* low-density a-InGaZnO4 model with ρ = 5.24 g·cm⁻³, O atom (bonded to 2 In and 1 Ga; 3.93 Å from the defect) at an O vacancy (charge +2; the missing O was bonded to 2 Ga and 1 Zn; nearest metals Zn at 2.3 Å, Ga at 2.5 Å, Ga at 2.7 Å, In at 3.3 Å and Ga at 3.8 Å): LAK on r2SCAN geometries (remark: such values missed their lab check; a learned potential made the glass; includes a lasting rearrangement of the glass) quadrupole coupling C_Q of ¹⁷O 5.04 MHz